DFT results

Calculations on the reaction IrCl3(g) + SiH4(g) → Ir(SiH3)Cl2(g) + HCl(g) with CCSD(T)//ωB97X-D3(BJ) (remark: not checked against measurements; a large T1 diagnostic; strong spin-orbit coupling is left out; its basis overbinds saddles with such heavy atoms, so the barrier is probably too low) yield an enthalpy of the activated complex at 298 K relative to the separated-reactant asymptote (triplet route, elementary step 2 of 2) of -50.3 kJ/mol. Calculations on MoO2Br2 + N2H4 → MoO2(NH2NH)Br + HBr (gas-phase protonolysis) with PW6B95-D3(BJ)//ωB97X-D3(BJ) (remark: the same calculation in ωB97M-V missed its lab check on activation energies) yield a 298 K enthalpy of the transition structure for elementary step 2 of 2 on the singlet PES relative to infinitely separated reactants of 5.0 kJ/mol. Calculations on the gas-phase reaction Hf(CH3O)3Cp + cyclo[OSiH2OSiH2] → Hf(OSiH2OSiH2OCH3)(CH3O)2Cp (second reactant: a molecular model of a siloxane ring of two Si; surface modeled: silica) with PW6B95-D3(BJ)//ωB97X-D3(BJ) (remark: not checked against measurements) yield a 298 K enthalpy of the transition structure for elementary step 2 of 2 on the singlet PES relative to infinitely separated reactants of -108.6 kJ/mol. With ωB97M-V//ωB97X-D3(BJ), we obtain for the gas-phase abstraction MoO2I2 + SiCl3 → MoO2I + SiCl3I (remark: this method missed its lab check on activation energies; part of the path wasn't followed, so the barrier may be higher) a transition-state enthalpy at 298 K (relative to the separated reactants, doublet path) of -0.6 kJ/mol. With ωB97M-V//ωB97X-D3(BJ), we obtain for the gas-phase ligand exchange Ni(CH2CHCH2)Cp + AlH3 → NiH(CH2CHCH2) + AlH2Cp (remark: not checked against measurements) a 298 K enthalpy of the transition structure for elementary step 1 of 2 on the singlet PES relative to infinitely separated reactants of -7.8 kJ/mol. With r²SCAN-D4//ωB97X-D3(BJ), we obtain for the gas-phase ligand exchange SiHCl3 + Al(N(CH3)2)3 → SiCl3N(CH3)2 + AlH(N(CH3)2)2 (remark: not checked against measurements; part of the path wasn't followed, so the barrier may be higher; a far lower saddle may exist) an activation enthalpy ΔH‡ at 298 K relative to separated reactants (singlet pathway) of 10.9 kJ/mol. Calculations on the gas-phase ligand exchange Rh(C2H4)2Cp + Al(CH3)3 → Rh(C2H4)2(CH3) + Al(CH3)2Cp with ωB97M-V//ωB97X-D3(BJ) (remark: not checked against measurements) yield a 298 K enthalpy of the transition structure for elementary step 2 of 2 on the singlet PES relative to infinitely separated reactants of 76.0 kJ/mol. With PW6B95-D3(BJ)//ωB97X-D3(BJ), we obtain for the gas-phase reaction HN(CH3)2 + Si(OH)3(Si(OH)3) → SiH(OH)3 + Si(OH)3(N(CH3)2) (second reactant: a molecular model of an oxygen vacancy, which is an Si-Si bond; surface modeled: silica) (remark: not checked against measurements) a 298 K enthalpy of the transition structure for elementary step 1 of 2 on the singlet PES relative to infinitely separated reactants of 54.5 kJ/mol. Calculations on the bimolecular gas-phase exchange RhCl(CO)2 + SiH(CH3)3 → RhH(CO)2 + SiCl(CH3)3 with ωB97M-V//ωB97X-D3(BJ) (remark: not checked against measurements) yield a 298 K enthalpy of the transition structure for elementary step 1 of 2 on the singlet PES relative to infinitely separated reactants of -98.8 kJ/mol. With r²SCAN-D4//ωB97X-D3(BJ) (ωB97X-V for some structures), we obtain for the bimolecular gas-phase exchange MoF6 + TiCl4 → MoClF5 + TiCl3F (remark: not checked against measurements) a 298 K enthalpy of the transition structure for elementary step 1 of 2 on the singlet PES relative to infinitely separated reactants of 36.3 kJ/mol. With ωB97M-V//ωB97X-D3(BJ), we obtain for the gas-phase reaction SiCl(CH3)3 + Si(CH3)(OSiH3)3 → Si(CH3)4 + SiCl(OSiH3)3 (second reactant: a molecular model of a methyl; surface modeled: a low-k organosilicate) (remark: not checked against measurements; another of the model's groups binds in the highest saddle, which may lie too low) a 298 K enthalpy of the transition structure for elementary step 1 of 2 on the singlet PES relative to infinitely separated reactants of 217.7 kJ/mol. Calculations on the bimolecular gas-phase exchange Rh(CH2CHCH2)3 + AlI3 → Rh(CH2CHCH2)2I + Al(CH2CHCH2)I2 with PBE0-D3(BJ)//ωB97X-D3(BJ) (remark: not checked against measurements) yield a 298 K enthalpy of the transition structure for elementary step 1 of 2 on the singlet PES relative to infinitely separated reactants of -47.2 kJ/mol.